Compound	Space group	Theory	Remark	Formation energy from the elements [eV/atom]	observed
hexagonal Ni3YSi2	P6_3/mmc	PET-OMat-S (machine-learned potential)	-	-0.72	-
cubic Zr2C	Fd-3m	DFT (LDA)	doubtful: it includes the strain energy of another functional's geometry	-0.72	-
AgAlSe2	R-3m	DFT-r2SCAN	-	-0.64	-
Ti5C4O	Immm	BEEF-vdW	doubtful: it includes the strain energy of another functional's geometry	-1.27	-
orthorhombic Ti3C	Immm	DFT-PBEsol	-	-0.47	-
orthorhombic Ga6NiCo7Hf2	Fmm2	DFT-r2SCAN	-	-0.31	-
cubic AlCo2Si	Fm-3m	DFT-PBEsol	-	-0.63	-
PtSe2	Pnma	DFT-PBEsol	-	-0.34	-
AcBr2I	Cmcm	DFT-PBEsol	-	-2.11	-
tetragonal ordered Zr0.5Ti0.5N	I4_1/amd	SCAN+rVV10	doubtful: it includes the strain energy of another functional's geometry	-1.98	-
orthorhombic MoYN3	Cmcm	r²SCAN+rVV10	doubtful: it includes the strain energy of another functional's geometry	-1.21	-
cubic Cs2PoAt6	Fm-3m	DFT-r2SCAN	-	-1.14	-
monoclinic In7P6As	Cm	PET-OMat-S (machine-learned potential)	-	-0.23	-
hexagonal CsPo	P6_3/mmc	PET-MAD-S 1.6 (machine-learned potential)	-	-0.96	-
monoclinic CuRh5	C2/m	DFT-r2SCAN	-	0.05	-
rhombohedral AgPt2Mg4	R-3m	PET-MAD-S 1.6 (machine-learned potential)	-	-0.65	-
La2SnSe5	Pbam	DFT-HSE06	doubtful: it includes the strain energy of another functional's geometry	-1.58	-
monoclinic NbTaY2O8	P2	DFT (LDA)	doubtful: it includes the strain energy of another functional's geometry	-3.62	-
cubic BiPdAs	P2_13	r²SCAN+SOC	doubtful: it includes the strain energy of another functional's geometry	-0.21	-
orthorhombic Pt4TiZr2Si4	Immm	PET-OMat-S (machine-learned potential)	-	-0.93	-
NiIrCu12	P-1	DFT-HSE06	-	0.05	-
orthorhombic ScLaO2S	Cmcm	DFT-HSE06	-	-3.20	-
orthorhombic Co2MoTi3Si3	Amm2	optPBE-vdW	doubtful: it includes the strain energy of another functional's geometry	-0.68	-
orthorhombic Sc3S4	Cmmm	LAK	doubtful: it includes the strain energy of another functional's geometry	-2.19	-
triclinic Ag3MgCa4Sr4	P1	PET-OMat-S (machine-learned potential)	-	-0.18	-
triclinic Sn2In2Ag5	P-1	DFT-HSE06	doubtful: it includes the strain energy of another functional's geometry	0.04	-
triclinic SnPd8As2	P-1	DFT-PBEsol	-	-0.44	-
tetragonal PbCa	P4/mmm	r²SCAN+SOC	doubtful: it includes the strain energy of another functional's geometry	-0.68	formation enthalpy = -119.7 kJ/mol
orthorhombic FeNbP	Pnma	DFT-HSE06	doubtful: it includes the strain energy of another functional's geometry	-0.58	-
monoclinic Zn3Mg3Hg2Cd2Se10	Pm	PET-OMAD-S (machine-learned potential)	-	-0.70	-
orthorhombic Ag2GeSTe2	Cmc2_1	DFT (LDA)	doubtful: it includes the strain energy of another functional's geometry	-0.03	-
CaBe2N2	I4/mcm	DFT-PBEsol	-	-1.18	-